Computed values

compound; case; functional; remark; diffusion barrier at +1.5% volume change under isotropic (hydrostatic) strain [eV]; lowest migration barrier over all orientations under +2% biaxial strain in the (110) plane [eV]; Em under [100] uniaxial stress at -1% strain (most favourable orientation) [eV]; Em under [100] uniaxial stress at +1% strain (most favourable orientation) [eV]
body-centered cubic tantalum; vacancy-mediated Co diffusion on the Ta sublattice, path: the lowest for long-range travel; GGA-PBEsol; this method missed its lab check; 1.577; 1.495; 1.637; 1.622